Calculated properties

Calculations on GaAs (F-43m) with Se on 3.12% of the As sites (6.9×10²⁰ cm⁻³) (periodic array of neutral dopants, at the undoped r2SCAN lattice, no spin-orbit coupling) with DFT-r2SCAN (remark: not checked against measurements) yield a Fermi level above the conduction band edge (undoped host with as many electrons in rigid bands) of 0.747 eV and a density of states at the Fermi level (undoped host with as many electrons in rigid bands) of 3.3e+21 per eV per cm³.
Calculations on ZnO (P63mc) with I on 6.25% of the O sites (2.6×10²¹ cm⁻³) (periodic array of neutral dopants, at the undoped r2SCAN lattice, no spin-orbit coupling) with LAK on r2SCAN geometries (remark: not checked against measurements; the Fermi level is uncertain) yield a Fermi level above the conduction band edge of 1.581 eV.
Calculations on tellurium-doped Si3Ge (P-4m2) with [Te_Ge] = 1.5×10²¹ cm⁻³ (12.5% of that sublattice) (atomically ordered alloy, neutral dopants on a regular lattice, r2SCAN cell of the dopant-free crystal, SOC off) with DFT-r2SCAN (remark: not checked against measurements; the sampled k-points may miss some valleys) yield a Fermi level above the conduction band edge (undoped host with as many electrons in jellium) of 0.711 eV.
With LAK on r2SCAN geometries, we obtain for ZnO (P63mc) with H on 2.08% of the O sites (8.8×10²⁰ cm⁻³) (periodic array of neutral dopants, at the undoped r2SCAN lattice, site symmetry 3m, no spin-orbit coupling) (remark: not checked against measurements; another form is close in energy, and other methods may prefer it) a Fermi level above the conduction band edge of 0.874 eV.
With TASK on r2SCAN geometries, we obtain for Te-substituted 3C-SiC (F-43m) at a doping level of 1.8×10²¹ atoms/cm³ (3.7% of Si lattice positions) (ordered neutral dopants, r2SCAN lattice parameters of the pristine host, site symmetry -43m, spin-orbit coupling neglected) (remark: not checked against measurements; another form is close in energy, and other methods may prefer it) a Fermi level above the conduction band edge (undoped host with as many electrons in rigid bands) of 1.134 eV and a density of states at the Fermi level (undoped host with as many electrons in rigid bands) of 5.6e+21 per eV per cm³.
With LAK on r2SCAN geometries, we obtain for Si3Ge (P-4m2) doped with arsenic to 7.5×10²⁰ cm⁻³ (6.25% of the germanium sites) (atomically ordered alloy, neutral dopants on a regular lattice, r2SCAN cell of the dopant-free crystal, SOC off) (remark: not checked against measurements) a Fermi level above the conduction band edge (undoped host with as many electrons in rigid bands) of 0.365 eV and a density of states at the Fermi level (undoped host with as many electrons in rigid bands) of 4.4e+21 per eV per cm³.
Calculations on heavily doped InAs (F-43m) with 3.12% substitution of In by Si ([Si] = 5.6×10²⁰ cm⁻³) (ordered doping with neutral centers, lattice parameters constrained to undoped r2SCAN+rVV10 values, excluding spin-orbit coupling) with DFT-r2SCAN (remark: not checked against measurements; the Fermi level is uncertain; the sampled k-points may miss some valleys) yield a Fermi level above the conduction band edge of 1.315 eV.
With HSE06 on r2SCAN geometries, we obtain for Sn-doped GaN (P63mc, 2.08% of Ga sites substituted, 9.2×10²⁰ cm⁻³) (periodic neutral impurities, r2SCAN lattice of the undoped host, spin-orbit coupling neglected) (remark: not checked against measurements) a Fermi level above the conduction band edge (undoped host with as many electrons in jellium) of 1.187 eV.
Calculations on SnO2 (P42/mnm) with H on 1.56% of the O sites (8.6×10²⁰ cm⁻³) (periodic array of neutral dopants, at the undoped r2SCAN lattice, no spin-orbit coupling) with TASK on r2SCAN geometries (remark: not checked against measurements) yield a Fermi level above the conduction band edge (undoped host with as many electrons in jellium) of 1.040 eV.
Calculations on rhombohedral InGaZnO4 (R3m) with Ge substituting for 25% of the Zn (3.1×10²¹ dopants per cm³) (layered Ga/Zn ordering, periodically repeated neutral impurities, r2SCAN lattice of the pure host crystal, spin-orbit coupling not included) with LAK on r2SCAN geometries (remark: not checked against measurements) yield a Fermi level above the conduction band edge (undoped host with as many electrons in rigid bands) of 2.663 eV and a density of states at the Fermi level (undoped host with as many electrons in rigid bands) of 5.5e+21 per eV per cm³.
Calculations on InGaZnO4 (R3m) with Hf on 11.1% of the Ga sites (1.4×10²¹ cm⁻³) (crystal with Ga and Zn in separate layers, periodic array of neutral dopants, at the undoped r2SCAN lattice, no spin-orbit coupling) with DFT-r2SCAN (remark: not checked against measurements) yield a Fermi level above the conduction band edge (undoped host with as many electrons in jellium) of 1.344 eV.
With HSE06 on r2SCAN geometries, we obtain for C2/m β-Ga2O3 with 2.5% Sn substitution on the Ga sublattice (9.5×10²⁰ dopants/cm³) (neutral dopants periodically arranged on sites with 6-fold oxygen coordination, undoped lattice constants from r2SCAN, SOC omitted) (remark: not checked against measurements) a Fermi level above the conduction band edge of 1.055 eV.
Calculations on β-Ga2O3 (C2/m) with Hf on 4.17% of the Ga sites (1.6×10²¹ cm⁻³) (periodic array of neutral dopants, site beside 6 O, at the undoped r2SCAN lattice, site symmetry m, no spin-orbit coupling) with DFT-r2SCAN (remark: not checked against measurements) yield a Fermi level above the conduction band edge (undoped host with as many electrons in rigid bands) of 1.358 eV and a density of states at the Fermi level (undoped host with as many electrons in rigid bands) of 2.3e+21 per eV per cm³.
Calculations on bismuth-doped Si3Ge (P-4m2) with [Bi_Ge] = 1.5×10²¹ cm⁻³ (12.5% of that sublattice) (atomically ordered alloy, neutral dopants on a regular lattice, r2SCAN cell of the dopant-free crystal, SOC off) with LAK on r2SCAN geometries (remark: not checked against measurements; the sampled k-points may miss some valleys) yield a Fermi level above the conduction band edge (undoped host with as many electrons in jellium) of 0.492 eV.
Calculations on Ia-3 In2O3 containing 1.9×10²¹ Ge atoms/cm³ in place of 6.25% of the In atoms (periodic supercell, dopant charge state q = 0, site next to 6 O, undoped r2SCAN cell parameters, site point group -3, SOC not included) with DFT-r2SCAN (remark: not checked against measurements; another form is close in energy, and other methods may prefer it) yield a Fermi level above the conduction band edge (undoped host with as many electrons in rigid bands) of 1.691 eV and a density of states at the Fermi level (undoped host with as many electrons in rigid bands) of 2.4e+21 per eV per cm³.
Calculations on cubic SiC (3C, F-43m) doped with 4.5×10²⁰ cm⁻³ Te (0.926% of the Si sites) (periodic neutral impurities, r2SCAN lattice of the undoped host, spin-orbit coupling neglected) with DFT-r2SCAN (remark: not checked against measurements) yield a Fermi level above the conduction band edge (undoped host with as many electrons in jellium) of 0.468 eV.
Calculations on Te-substituted 3C-SiC (F-43m) at a doping level of 1.8×10²¹ atoms/cm³ (3.7% of C lattice positions) (periodic neutral impurities, r2SCAN lattice of the undoped host, spin-orbit coupling neglected) with HSE06 on r2SCAN geometries (remark: not checked against measurements) yield a Fermi level above the conduction band edge (undoped host with as many electrons in rigid bands) of 1.082 eV and a density of states at the Fermi level (undoped host with as many electrons in rigid bands) of 5.9e+21 per eV per cm³.
With LAK on r2SCAN geometries, we obtain for 3C-SiC (F-43m) with Sb on 3.7% of the Si sites (1.8×10²¹ cm⁻³) (periodic array of neutral dopants, at the undoped r2SCAN lattice, no spin-orbit coupling) (remark: not checked against measurements) a Fermi level above the conduction band edge of 0.695 eV.
Calculations on GaN (P63mc) with Se on 1.39% of the N sites (6.1×10²⁰ cm⁻³) (periodic array of neutral dopants, at the undoped r2SCAN lattice, no spin-orbit coupling) with LAK on r2SCAN geometries (remark: not checked against measurements) yield a Fermi level above the conduction band edge of 0.921 eV.
With HSE06 on r2SCAN geometries, we obtain for cubic SiC (3C, F-43m) doped with 7.6×10²⁰ cm⁻³ Sb (1.56% of the C sites) (periodic neutral impurities, r2SCAN lattice of the undoped host, spin-orbit coupling neglected) (remark: not checked against measurements) a Fermi level above the conduction band edge (undoped host with as many electrons in jellium) of 0.436 eV.
Calculations on heavily scandium-doped ZnO (P63mc, 6.25% of the zinc replaced, 2.6×10²¹ dopant atoms/cm³) (periodic neutral impurities, r2SCAN lattice of the undoped host, spin-orbit coupling neglected) with DFT-r2SCAN (remark: not checked against measurements) yield a Fermi level above the conduction band edge (undoped host with as many electrons in rigid bands) of 1.769 eV and a density of states at the Fermi level (undoped host with as many electrons in rigid bands) of 3.3e+21 per eV per cm³.
Calculations on c-Ge (Fd-3m) at a substitutional Te doping level of 8.1×10²⁰ cm⁻³ (atomic fraction 1.85%) (neutral dopants arranged periodically, fixed undoped r2SCAN cell, without spin-orbit interaction, E_c evaluated at L) with HSE06 on r2SCAN geometries (remark: not checked against measurements; the sampled k-points may miss some valleys) yield a Fermi level above the conduction band edge (undoped host with as many electrons in jellium) of 0.566 eV.
With DFT-r2SCAN, we obtain for Ia-3 In2O3 containing 1.9×10²¹ W atoms/cm³ in place of 6.25% of the In atoms (periodic supercell, dopant charge state q = 0, site next to 6 O, undoped r2SCAN cell parameters, site point group 2, SOC not included) (remark: not checked against measurements; another form is close in energy, and other methods may prefer it) a Fermi level above the conduction band edge (undoped host with as many electrons in rigid bands) of 1.691 eV and a density of states at the Fermi level (undoped host with as many electrons in rigid bands) of 2.4e+21 per eV per cm³.
With DFT-r2SCAN, we obtain for cubic SiC (3C, F-43m) doped with 7.6×10²⁰ cm⁻³ Te (1.56% of the Si sites) (periodic neutral impurities, r2SCAN lattice of the undoped host, spin-orbit coupling neglected) (remark: not checked against measurements) a Fermi level above the conduction band edge (undoped host with as many electrons in jellium) of 0.644 eV.
With TASK on r2SCAN geometries, we obtain for ZnO (P63mc) with F on 2.08% of the O sites (8.8×10²⁰ cm⁻³) (periodic array of neutral dopants, at the undoped r2SCAN lattice, no spin-orbit coupling) (remark: not checked against measurements) a Fermi level above the conduction band edge (undoped host with as many electrons in jellium) of 0.987 eV.
Calculations on the P-4m2 phase of Si3Ge with 1.5×10²¹ phosphorus atoms per cubic centimeter filling 12.5% of the germanium lattice positions (atomically ordered alloy, neutral dopants on a regular lattice, r2SCAN cell of the dopant-free crystal, SOC off) with TASK on r2SCAN geometries (remark: not checked against measurements; the sampled k-points may miss some valleys) yield a Fermi level above the conduction band edge of 0.612 eV.
With LAK on r2SCAN geometries, we obtain for rhombohedral InGaZnO4 (R3m) with Ce substituting for 25% of the Ga (3.1×10²¹ dopants per cm³) (layered Ga/Zn ordering, periodically repeated neutral impurities, r2SCAN lattice of the pure host crystal, spin-orbit coupling not included) (remark: not checked against measurements; the band is ill-defined, so it's taken as rigid; dopant states pin the Fermi level, so the carrier count is an estimate) a Fermi level above the conduction band edge of 0.669 eV.
Calculations on β-Ga2O3:Si (C2/m) with [Si] = 3.2×10²¹ cm⁻³ (8.33% of the Ga sites) (neutral dopants periodically arranged on sites with 4-fold oxygen coordination, undoped lattice constants from r2SCAN, SOC omitted) with HSE06 on r2SCAN geometries (remark: not checked against measurements) yield a Fermi level above the conduction band edge of 1.984 eV.
Calculations on Si-doped GaN (P63mc, 1.39% of Ga sites substituted, 6.1×10²⁰ cm⁻³) (periodic neutral impurities, r2SCAN lattice of the undoped host, spin-orbit coupling neglected) with DFT-r2SCAN (remark: not checked against measurements) yield a Fermi level above the conduction band edge of 0.962 eV.
Calculations on antimony-doped Si3Ge (P-4m2) with [Sb_Si] = 1.5×10²¹ cm⁻³ (4.17% of that sublattice) (ordered alloy, periodic array of neutral dopants, site beside 2 Si and 2 Ge, at the undoped r2SCAN lattice, site symmetry mm2, no spin-orbit coupling) with DFT-r2SCAN (remark: not checked against measurements; another form is close in energy, and other methods may prefer it; the sampled k-points may miss some valleys) yield a Fermi level above the conduction band edge (undoped host with as many electrons in jellium) of 0.534 eV.
Calculations on InGaZnO4 (space group R3m) with 6.25% Al substitution on the Zn sublattice (7.7×10²⁰ cm⁻³) (layered Ga/Zn ordering, periodically repeated neutral impurities, r2SCAN lattice of the pure host crystal, spin-orbit coupling not included) with DFT-r2SCAN (remark: not checked against measurements) yield a Fermi level above the conduction band edge of 0.995 eV.
Calculations on InGaZnO4 (R3m) with Sn on 4% of the In sites (4.9×10²⁰ cm⁻³) (crystal with Ga and Zn in separate layers, periodic array of neutral dopants, at the undoped r2SCAN lattice, no spin-orbit coupling) with TASK on r2SCAN geometries (remark: not checked against measurements) yield a Fermi level above the conduction band edge (undoped host with as many electrons in jellium) of 0.718 eV.